Simulation summary

monolayer WSSe (S side down) supported on Ti(11-20) | r2SCAN+rVV10 (remark: the sheet didn't stay whole) | ideal work of separation (unrelaxed): 3.497 J m⁻² | interfacial separation d_int: 1.687 Å | work function Φ of the contact: 3.327 eV | E_vac(with sheet) − E_vac(without sheet): 0.770 eV
4H-SiC with an a-Zn0.9Al0.1O1.05 overlayer | r2SCAN with hybrid band edges (remark: a learned potential made the glass) | VBO (hole barrier): 1.939 eV
YAu on H-terminated diamond(111) | r²SCAN | interfacial energy per unit area (γ_int): -0.01 J m⁻²
InP(100) contacted by AuGa | r2SCAN with HSE06 band edges (remark: this method failed its lab check) | Ec − EF at the interface: 0.47 eV | EF − Ev at the interface: 0.87 eV
ScSb(100) [Fm-3m] covered by Ti2GaN(10-11) [P6_3/mmc] | r2SCAN+rVV10 | interfacial work of separation: 1.65 J m⁻² | closest atomic contact across the interface: 2.61 Å | Φ(film) − Φ(substrate): -0.33 eV
AlN(000-1) contacted by Ta2Co | r2SCAN with HSE06 band edges (remark: this method failed its lab check) | Ec − EF at the interface: 2.53 eV | EF − Ev at the interface: 3.08 eV
Hg0.0625Mg0.9375S0.125Se0.875/InP heterostructure, pseudomorphic on InP(110) | HSE06+SOC (remark: this method failed a lab check: barrier for electrons) | conduction-band offset (second layer minus the first layer): -0.616 eV
PtTeSe on InSe | r2SCAN+rVV10 | areal binding energy: 13.46 meV/Å^2 | interface spacing: 3.338 Å | interface dipole (ID): 0.104 eV
HfSe3(001) [P2_1/m]/GeTe(110) [Fm-3m] interface | r2SCAN+rVV10 with HSE06 band edges | valence-band offset (film minus the substrate): -1.01 eV | conduction-band offset (film minus the substrate): -0.46 eV
BaCu2O2(100) [I4_1/amd]/MgBe2N2(0001) [P-3m1] interface | r2SCAN+rVV10 with HSE06 band edges | valence-band offset (film minus the substrate): -0.05 eV | conduction-band offset (film minus the substrate): -2.89 eV
Mn/a-HfSiO4 interface | r²SCAN (remark: a learned potential made the glass) | work function of the separated electrode: 4.306 eV | work of separation W_sep without relaxation: 1.626 J m⁻²
Zn impurity on the Ga site at the Pt(311)/GaN(10-10) interface, 2.02×10¹⁴/cm² | HSE (remark: this method puts another site lower; an idealized interface; the same calculation in r2SCAN failed its lab check on Si and Ge) | barrier height for electrons (ΦB,n): 2.24 eV | p-type Schottky barrier height: 0.95 eV
NiSi2(001) contact to Si(001) with tin substituted for silicon at the interface, 1.69×10¹⁴/cm² | r²SCAN (remark: an idealized interface; this method failed its lab check) | ΔE_seg (bulk Si → interface): -0.02 eV | segregation energy E_seg from the NiSi2 interior: -0.80 eV | partitioning energy (bulk NiSi2 minus bulk Si): 0.78 eV | change in the conduction-band Schottky barrier with dopant segregation (doped − undoped): -0.03 eV
AlGaN2(10-10) contacted by PdSn3 | r2SCAN with HSE06 band edges (remark: this method failed its lab check) | Ec − EF at the interface: 2.01 eV | EF − Ev at the interface: 2.17 eV
PdCoO2 on AlN(10-10) | r2SCAN with HSE06 band edges (remark: this method failed its lab check) | Ec − EF at the interface: 3.77 eV | EF − Ev at the interface: 1.84 eV
BaCO3(101) [Pnma]/Ge2ON2(110) [Cmc2_1] interface | r2SCAN+rVV10 with HSE06 band edges | valence-band offset (film minus the substrate): -0.15 eV | conduction-band offset (film minus the substrate): 1.66 eV